Formula; Symmetry; System; Functional; Remark; Highest optical phonon frequency at Γ [cm^-1]
B2 GaRu; Pm-3m; (001)-plane biaxial strain: +1.5%; optB88-vdW; without LO-TO splitting; 204
CoW4Nb5; P4/mmm; -; SevenNet-l3i5 (machine-learned potential); "not the ground state; without LO-TO splitting"; 215
Hf5CrMn6; Immm; -; MACE-MPA-0 (machine-learned potential); without LO-TO splitting; 211
LiRb2PF6; Fm-3m; -; PBEsol; without LO-TO splitting; 459
Pb3SSe2; P-3m1; +1.5% biaxial strain in the (0001) plane; PBEsol; without LO-TO splitting; 195
Sc4AsP3S8Se8; C2; -; PET-OMat-S (machine-learned potential); without LO-TO splitting; 560
ZnHgSSe; R3m; (0001)-plane biaxial strain: +3%; PET-MAD-S 1.6+D3(BJ) (machine-learned potential); without LO-TO splitting; 266
Al2CuPSe2; I-4m2; -; LDA; without LO-TO splitting; 440